First-principles data

formula	space group	system	method	remark	result
Cu-site Al in amorphous Cu50Ta50	-	mean over sites	DFT-r2SCAN	not checked against measurements; a learned potential made the glass; only 2 sites gave a value; sites were chosen for an easy hop of the host's atom	binding energy of the solute–V_Cu pair at neighbouring sites (positive = bound) 0.11 eV; barrier to jump into a neighbouring Cu vacancy 0.71 eV
NbVP	Pnma	r2SCAN structure, axes b < a < c	DFT-HSE06	-	Sharvin conductance per unit area through the (001) plane 0.575 ×10¹⁵ S/m²; Sharvin conductance per unit area through the (100) plane 0.704 ×10¹⁵ S/m²; Sharvin conductance per unit area through the (010) plane 0.621 ×10¹⁵ S/m²; Sharvin conductance per unit area through the (110) plane 0.638 ×10¹⁵ S/m²; Sharvin conductance per unit area through the (101) plane 0.652 ×10¹⁵ S/m²; Sharvin conductance per unit area through the (011) plane 0.614 ×10¹⁵ S/m²
HfO2 in the tetragonal P42/nmc phase with 18.8% silicon substitution on the cation sublattice	-	stress-free, one quasi-random Hf26Si6O64 cell	r2SCAN+rVV10	the tetragonal cell is distorted, and is tetragonal only on average	ECN of Si 4.2; average bond distance of Si to its bonded neighbors 1.684 Å; ECN of Hf 6.3; average bond distance of Hf to its bonded neighbors 2.115 Å; ECN of O 2.5; average bond distance of O to its bonded neighbors 1.958 Å
Al(N(CH3)2) adsorbed on Al/Ir-terminated IrAl(110)	-	-	r2SCAN+rVV10//rev-vdW-DF2	the same calculation in rev-vdW-DF2 missed its lab check	formation energy relative to Al(s), CH4(g), NH3(g) and H2(g) -0.32 eV
hexagonal aluminum nitride (AlN)	No. 186	In substituting for Al at a mixed (a+c) threading dislocation, Burgers vector 1/3⟨11-23⟩, line along [0001], glide plane (1-100), lowest core structure found, one defect per 10.0 Å of line	DFT-r2SCAN	this method missed its lab check in Si; may not be converged with the cell's size	binding energy to the dislocation (positive = attractive) at a Fermi level 0.9 eV above the VBM 1.53 eV; binding energy to the dislocation (positive = attractive) at a Fermi level 3.58 eV above the VBM 2.62 eV
amorphous In-Zn-O with In:Zn = 2:1	-	In atom (bonded to 6 O; 3.92 Å from the defect) at interstitial H (charge +1; as a hydroxyl; nearest metals Zn at 2.4 Å, In at 2.7 Å, In at 2.7 Å, Zn at 2.8 Å and In at 2.9 Å)	DFT-r2SCAN	not checked against measurements; a learned potential made the glass; includes a lasting rearrangement of the glass; without the cell's charged background, about 0.2 eV higher per unit of positive charge; with the core hole its sign may differ	initial-state In 1s core-level binding energy shift relative to the In average in the defect-free film 0.11 eV; initial-state In 1s core-level binding energy shift relative to the same atom in the defect-free structure 0.05 eV
aqueous equilibrium [B(OH)4]⁻ + H3PO4 ⇌ [B(HPO4)(OH)2]⁻ + 2 H2O	-	ligand, in any protonation state: phosphate	PBE0-D3(BJ)/SMD//B3LYP-D4 with 12 explicit outer waters	not checked against measurements, and ωB97M-V/SMD's mean absolute error on binding constants is 1.8 log units	log K value for the reaction at 25 °C 5.6
Cu2O(100) with 5.6 bridging OH per nm² (a model of copper's native oxide)	-	reaction O-H* + Ru(EtCp)(dmpd) → O-Ru(EtCp)* + Hdmpd (Ru(EtCp)(dmpd) = (2,4-dimethylpentadienyl)(ethylcyclopentadienyl)ruthenium), 1.43 nm² cell, gas at 10 Pa	transition-state theory on optB88-vdW//r2SCAN+rVV10	r2SCAN+rVV10 missed its lab check on sticking probabilities; the saddle may be that of another motion	log10(k_−1/s⁻¹) for the reverse step at 250 °C 7.6; log10 of the reactive sticking coefficient at 250 °C -6.7
a 4-atom Cu cluster on a free monolayer of MoS2, with one top S in 16 missing	-	lowest form found, unreacted with the surface	DFT-PBEsol	the same calculation in r2SCAN+rVV10 missed its lab check; each separated part has a vacancy of its own	E_b = [n E_adatom/slab − E_cluster/slab − (n − 1) E_slab]/n -0.19 eV; E_(N−1) + E_1 − E_N (adsorbed clusters and isolated adatom) 0.02 eV; energy cost of dividing into two surface-bound clusters with 2 and 2 atoms 0.66 eV
gas-phase dissociation HfF4(PMe3)⁻ → HfF3(PMe3)⁻ + F	-	-	ωB97M-V//ωB97X-D3(BJ)	not checked against measurements; the ion is at best metastable; a dipole-bound anion wouldn't show in this basis	dissociation energy (T = 0 K) 6.38 eV
free-standing rutile (P42/mnm) TiO2(001) slab with 10 cation layers	-	2×2 cell, with 8 H2O taken up on each face per 84 Å² cell	r2SCAN+rVV10	not checked against measurements; sensitive to the arrangement of H; the k-mesh can miss a band edge	electron affinity from the bulk CBM, averaged over both surfaces 3.87 eV
short-circuited NiAl/KNbO3/NiAl (001) heterostructure with Ni-terminated NiAl and with KNbO3 in the tetragonal P4mm phase	-	17 cation planes thick, ending in KO, CsCl-type NiAl strained to fit the film, abrupt single-domain model	PBEsol on r2SCAN+rVV10 geometries	not checked against measurements; a band edge is near the Fermi level in r2SCAN+rVV10, so carriers may spill into the film	out-of-plane internal field E_int in the film (positive if parallel to the polarization) -2.3 MV/cm
orthorhombic hafnium oxide (HfO2)	No. 29	Mo(i)	DFT-HSE06	-	Mo–O nearest-neighbour bond length for charge 0 2.09 Å
gaseous GeHBr⁻	-	doublet, anion of: bromogermylene	ωB97X-D3(BJ)	-	Hirshfeld charge on Ge -0.39 e; Hirshfeld charge on H -0.17 e; Hirshfeld charge on Br -0.44 e; Hirshfeld spin population on the Ge atom 0.89; Hirshfeld spin population on the H atom 0.03; Hirshfeld spin population on the Br atom 0.07
dual cation-doped m-ZrO2 (P21/c) with Gd on 12.5% and Si on 6.25% of cation sites and charge-compensating vacancies on 3.12% of O sites	-	stress-free, one quasi-random Zr26Gd4Si2O62 cell	DFT (LDA)	not checked against measurements	tr(ε_∞)/3 5.00
hexagonal BN	-	H(i)-V(N) pair, at the measured lattice, charge -1, spin 1/2, about Cs symmetry	r2SCAN on HSE06 geometries	-	summed spin population Σρ(B) 0.88 electrons; summed spin population Σρ(H) 0.04 electrons; summed spin population Σρ(N) 0.08 electrons